{"formula": "Si(100)-(2×1), with one H on each dimer atom", "case": "etch step (*Si)SiF3 → *SiF + SiF2(g) (SiF2 leaving; once the site has reacted with 2 HF), 1.18 nm² cell", "xc": "r²SCAN+rVV10", "ΔE_ZPE for the activation barrier [eV]": -0.06, "ZPE(separated products) − ZPE(reactants) [eV]": -0.09}
{"formula": "amorphous SiO₂ with a surface OH concentration of 4.1 per nm²", "case": "reaction O-SiH(NMe2)2* → O-SiH2(NMe2)* + MeN=CH2 (β-hydride elimination; following O-H* + SiH(NMe2)3 → O-SiH(NMe2)2* + HNMe2; the grafted Si is bonded to one O of the surface), 1.45 nm² slab cell", "xc": "r²SCAN+rVV10", "remark": "one patch of a glass that a learned potential made", "zero-point vibrational energy correction to the barrier height [eV]": -0.08, "ΔE_ZPE of the reaction, with the products at infinite separation [eV]": -0.19}
{"formula": "H/Si₀.₅Ge₀.₅(100)-(2×1) at a coverage of one H on each dimer atom", "case": "etch step (*Si)2Ge(OH)2 + H2O(g) → (*Si)Ge(OH)3 + *SiH (H2O breaking the Ge-Si back bond; once the site has reacted with 1 H2O), Ge center, neighbors before reaction O (1.79 Å), O (1.80 Å), Si (2.40 Å) and Si (2.41 Å), scission of the 2.41 Å bond, 1.22 nm² cell", "xc": "r²SCAN+rVV10", "remark": "one random arrangement of the alloy", "ZPE(TS) − ZPE(adsorbed reactant) [eV]": -0.05, "zero-point vibrational energy (ZPVE) contribution to the transition state energy relative to isolated reactants [eV]": 0.06, "ZPE correction to E_ads (before reaction) [eV]": 0.11, "ZPE correction to the reaction energy (separated reactants → product) [eV]": 0.01}